First-principles data

We ran rev-vdW-DF2 on atomic F on the N-terminated ε-TaN(10-11) surface (1.2 F/nm², most stable site) and found that its vibrational frequency of F in the fixed host (lowest of three modes) is 108 cm⁻¹, its vibrational frequency of F in the fixed host (middle of three modes) is 150 cm⁻¹ and its vibrational frequency of F in the fixed host (highest of three modes) is 579 cm⁻¹.